Q: What does rev-vdW-DF2 give for InSiS3 (P-31m)?
A: The atomic volume is 22 Å³/atom.

Task: estimate the MS-B86bl result for Ba3ZnAs2O (P4/mmm).
Answer: atomic volume 34 Å³/atom